First-principles data

Ge(100)-(2×1), with one Br on each dimer atom, etch step (*Ge)2(*GeBr)GeBr + HF(g) → (*Ge)2(*GeBr)GeF + HBr(g) (HF replacing Br), 1.28 nm² cell by transition-state theory on HSE06-D3(BJ)//r2SCAN+rVV10 with a ωB97M-V cluster correction (remark: r2SCAN+rVV10 missed its lab check on barriers) → log10 of the rate of crossing the barrier in s⁻¹ (from the gas at 1 Torr, per free site, 25 °C) -15.1, log10 of the rate of crossing the barrier in s⁻¹ (from the gas at 1 Torr, per free site, 250 °C) -7.3, log10 of the rate of crossing the barrier in s⁻¹ (from the gas at 1 Torr, per free site, 600 °C) -3.1, log10 of the rate constant of crossing the barrier in s⁻¹ (from the adsorbed state, 25 °C) -8.4, log10 of the rate constant of crossing the barrier in s⁻¹ (from the adsorbed state, 250 °C) 0.7
(101) surface of α-cristobalite SiO₂ with a single-silanol density of 4.9 nm⁻², etch step (*NH)(*O)2SiF + HCl(g) → (*NH)(*O)SiClF + *OH (HCl breaking the Si-O back bond; NH in place of one of the site's O neighbours), 1.63 nm² cell by transition-state theory on HSE06-D3(BJ)//r2SCAN+rVV10 (remark: r2SCAN+rVV10 missed its lab check on barriers) → log10 of the rate of crossing the barrier in s⁻¹ (from the gas at 1 Torr, per free site, 25 °C) -19.4, log10 of the rate of crossing the barrier in s⁻¹ (from the gas at 1 Torr, per free site, 250 °C) -10.1, log10 of the rate of crossing the barrier in s⁻¹ (from the gas at 1 Torr, per free site, 600 °C) -5.0, log10 of the rate constant of crossing the barrier in s⁻¹ (from the adsorbed state, 25 °C) -14.9, log10 of the rate constant of crossing the barrier in s⁻¹ (from the adsorbed state, 250 °C) -3.3, log10 of the rate constant of crossing the barrier in s⁻¹ (from the adsorbed state, 600 °C) 2.8
H-Si(110) surface with each top Si atom singly terminated, etch step (*Si)(*SiH)Si(OH)2 + HF(g) → (*SiH)SiF(OH)2 + *SiH (HF breaking the Si-Si back bond; once the site has reacted with 1 H2O), 1.25 nm² cell by transition-state theory on RPBE//r2SCAN+rVV10 (remark: r2SCAN+rVV10 missed its lab check on barriers) → log10 of the rate of crossing the barrier in s⁻¹ (from the gas at 1 Torr, per free site, 25 °C) -17.3, log10 of the rate of crossing the barrier in s⁻¹ (from the gas at 1 Torr, per free site, 250 °C) -8.5, log10 of the rate of crossing the barrier in s⁻¹ (from the gas at 1 Torr, per free site, 600 °C) -3.7, log10 of the rate constant of crossing the barrier in s⁻¹ (from the adsorbed state, 25 °C) -11.3, log10 of the rate constant of crossing the barrier in s⁻¹ (from the adsorbed state, 250 °C) -0.8
amorphous Si3N4 with 4.3 NH2 and 4.3 NH per nm², etch step (*N)Si(OH)3 + H2O(g) → *NH + Si(OH)4(g) (H2O breaking the last Si-N back bond, with a neighbouring group of the surface as the proton's relay; once the site has reacted with 2 H2O), at the Si that starts bonded to O at 1.63, O at 1.64, O at 1.64 and N at 1.71 Å, whose 1.71 Å bond breaks, 1.16 nm² cell by transition-state theory on RPBE//r2SCAN+rVV10 (remark: r2SCAN+rVV10 missed its lab check on barriers; a lower path may exist; its edge-sharing tetrahedra may be unusually reactive; one patch of a glass that a learned potential made; one site of one small amorphous model; the surface is metastable, as it has a lower form) → log10 of the rate of crossing the barrier in s⁻¹ (from the gas at 1 Torr, per free site, 25 °C) -60.2, log10 of the rate of crossing the barrier in s⁻¹ (from the gas at 1 Torr, per free site, 250 °C) -33.5, log10 of the rate of crossing the barrier in s⁻¹ (from the gas at 1 Torr, per free site, 600 °C) -19.1